| Formula | Symmetry | Method | Formation energy from the elements [eV/atom] |
|---|---|---|---|
| InSiS3 | P-31m | HSE06 | -0.7 |
| hexagonal Ni3LaGe2 | P63/mmc | r²SCAN | -0.6 |
| monoclinic Hg8Mg7CuO16 | C2/m | r2SCANh | -1.5 |
| cubic TaCa6O8 | Fm-3m | r²SCAN | -3.1 |